crystal  space group  system  functional  remark  result
BaZn2F6  P-31m  (10-10) surface, ending in half a plane of BaF2 over Zn, from the bulk band edges  r2SCAN meta-GGA  -  electron affinity 2.3 eV
As2SeS2  P21/c  Se on As's site, site 4e at 0.05 0.13 0.28  HSE06 hybrid DFT  further charges may be stable  ε(-/+) − E_v 1.07 eV; E_c − ε(-/+) 0.72 eV
Ba2Ir3O10  C2/m  -  r2SCAN meta-GGA  -  magnetic moment per atom 0.0 μ_B/atom
orthorhombic palladium diselenide  Pbca  -  r2SCAN+rVV10  -  distance between nearest selenium atoms 2.39 Å; NN Pd–Se separation 2.45 Å